compound  space group  system  theory  remark  result
Ba2O6TiZr  Fm-3m  holes in the valence band  r2SCAN + spin-orbit coupling  -  (S²σ/τ)_max at T = 300 K 36 ×10¹⁰ W/(m K² s); (S²σ/τ)_max at T = 600 K 67 ×10¹⁰ W/(m K² s); (S²σ/τ)_max at T = 900 K 83 ×10¹⁰ W/(m K² s)
PbZnF6  R-3  holes  r2SCAN + spin-orbit coupling  -  (S²σ/τ)_max at T = 300 K 36 ×10¹⁰ W/(m K² s); (S²σ/τ)_max at T = 600 K 49 ×10¹⁰ W/(m K² s); (S²σ/τ)_max at T = 900 K 48 ×10¹⁰ W/(m K² s)
Ag3Bi3Se8Sn  R-3m  conduction electrons  r2SCAN + spin-orbit coupling  The undoped crystal's own electrons and holes change the coefficient by 10 μV/K or more up to 10¹⁹ per cm³ at 300 K, up to 10²⁰ at 600 K and up to 10²⁰ at 900 K, and the second set's often at heavier doping and lower temperature too. Those values, of which some even have their sign reversed, hang on the gap, and on giving electrons and holes the same relaxation time. r2SCAN usually makes a gap too narrow. HSE06 gives these bands a gap of 0.45 eV  (S²σ/τ)_max at T = 300 K 6.8 ×10¹⁰ W/(m K² s); (S²σ/τ)_max at T = 600 K 17 ×10¹⁰ W/(m K² s); (S²σ/τ)_max at T = 900 K 24 ×10¹⁰ W/(m K² s)
Pt3Ga7  Im-3m  electrons  HSE06 + spin-orbit coupling  -  (S²σ/τ)_max at T = 300 K 0.088 ×10¹⁰ W/(m K² s); (S²σ/τ)_max at T = 600 K 0.084 ×10¹⁰ W/(m K² s); (S²σ/τ)_max at T = 900 K 0.15 ×10¹⁰ W/(m K² s)
B2Rh5Sc2Si  P4/mbm  conduction electrons  HSE06 + spin-orbit coupling  -  (S²σ/τ)_max at T = 300 K 2.2 ×10¹⁰ W/(m K² s); (S²σ/τ)_max at T = 600 K 7.9 ×10¹⁰ W/(m K² s); (S²σ/τ)_max at T = 900 K 16 ×10¹⁰ W/(m K² s)
NbOI2  C2  holes  HSE06 + spin-orbit coupling  -  (S²σ/τ)_max at T = 300 K 11 ×10¹⁰ W/(m K² s); (S²σ/τ)_max at T = 600 K 22 ×10¹⁰ W/(m K² s); (S²σ/τ)_max at T = 900 K 27 ×10¹⁰ W/(m K² s)
BaO9Si4  P321  conduction electrons  r2SCAN + spin-orbit coupling  -  maximum power factor divided by relaxation time at 300 K with a Seebeck coefficient magnitude of at least 100 μV/K 3.7 ×10¹⁰ W/(m K² s); maximum power factor divided by relaxation time at 600 K with a Seebeck coefficient magnitude of at least 100 μV/K 12 ×10¹⁰ W/(m K² s)
alpha-O8P2Sr3  R-3m  conduction electrons  HSE06 + spin-orbit coupling  -  (S²σ/τ)_max at T = 300 K 7.3 ×10¹⁰ W/(m K² s); (S²σ/τ)_max at T = 600 K 21 ×10¹⁰ W/(m K² s); (S²σ/τ)_max at T = 900 K 39 ×10¹⁰ W/(m K² s)
normal spinel Ga2MgO4  -  holes in the valence band  r2SCAN + spin-orbit coupling  -  (S²σ/τ)_max at T = 300 K 45 ×10¹⁰ W/(m K² s); (S²σ/τ)_max at T = 600 K 58 ×10¹⁰ W/(m K² s); (S²σ/τ)_max at T = 900 K 60 ×10¹⁰ W/(m K² s)
GaLiSi  F-43m  conduction electrons  HSE06 + spin-orbit coupling  -  (S²σ/τ)_max at T = 300 K 12 ×10¹⁰ W/(m K² s); (S²σ/τ)_max at T = 600 K 46 ×10¹⁰ W/(m K² s); (S²σ/τ)_max at T = 900 K 110 ×10¹⁰ W/(m K² s)
CdO2Zn  P-4m2  holes in the valence band  HSE06 + spin-orbit coupling  -  (S²σ/τ)_max at T = 300 K 13 ×10¹⁰ W/(m K² s); (S²σ/τ)_max at T = 600 K 44 ×10¹⁰ W/(m K² s); (S²σ/τ)_max at T = 900 K 76 ×10¹⁰ W/(m K² s)
skutterudite RhSb3  -  conduction electrons  r2SCAN + spin-orbit coupling  The undoped crystal's own electrons and holes change the coefficient by 10 μV/K or more up to 10¹⁹ per cm³ at 300 K, up to 10²⁰ at 600 K and up to 10²⁰ at 900 K, and the second set's often at heavier doping and lower temperature too. Those values, of which some even have their sign reversed, hang on the gap, and on giving electrons and holes the same relaxation time. HSE06 gives these bands a gap of 0.09 eV  (S²σ/τ)_max at T = 300 K 21 ×10¹⁰ W/(m K² s); (S²σ/τ)_max at T = 600 K 38 ×10¹⁰ W/(m K² s); (S²σ/τ)_max at T = 900 K 57 ×10¹⁰ W/(m K² s)